Calculated properties

[r²SCAN] LaPdGe2 (space group Cmcm): volume per atom = 21.2 Å^3/atom
[r²SCAN] NpCoBeP2 (space group I-4m2): plasma energy = 3.26 eV, vF,rms = 3.42 ×10⁵ m/s, ρλ = 17.5 ×10⁻¹⁶ Ω m², plasma frequency along the direction where it is lowest = 3.18 eV, maximum Drude plasma frequency = 3.41 eV, ρλ product along the best axis = 17.4 ×10⁻¹⁶ Ω m²
[r²SCAN] YPd6As4 (space group P-6m2, hexagonal): imaginary part of the interband dielectric function at 3 eV = 11, imaginary part of the interband dielectric function at 5 eV = 7.2
[r²SCAN shifted to the HSE06 gap] Na2Ti(PO4)2 (space group P-3, trigonal): n∞ = 1.71, high-frequency dielectric constant = 2.92, n at 589 nm = 1.75, static electronic birefringence = 0.004, Δn(589 nm) = 0.004, Abbe number Vd = 25
[r²SCAN] Zr4WZn3 (space group P4/mmm, tetragonal): avg. Bader vol. (Zr) = 16.2 Å3, avg. Bader vol. (W) = 24.1 Å3, avg. Bader vol. (Zn) = 20.0 Å3
[r²SCAN] Y3Mg3Co (space group Fd-3m, cubic): CIELAB lightness L* = 82, a* coordinate in CIELAB color space = 0.00, b* coordinate in CIELAB colour space = 4, C* value in CIELAB color space = 4
[r²SCAN] Mg3Pd4Ga2 (space group P-3m1, trigonal): unscreened plasma energy of the conduction electrons = 6.54 eV, smallest principal Drude plasma energy ħω_p = 5.42 eV, lowest volume plasmon energy Ep = 14.63 eV, plasmonic figure of merit −ε′/ε″ at 633 nm = 1.3, solar-weighted absorptance of an optically thick sample = 29 %, visible light transmission (VLT) through a 10 nm film = 55 %
[r²SCAN] CaAgIn5 (space group P4/mmm, tetragonal): Ag 4d electron count per atom (filled states) = 9.7, band center ε_4d − EF of occupied Ag states = -5.69 eV, In 5s electron count per atom (filled states) = 1.3, band center ε_5s − EF of occupied In states = -5.33 eV, In 5p electron count per atom (filled states) = 2.1, band center ε_5p − EF of occupied In states = -3.05 eV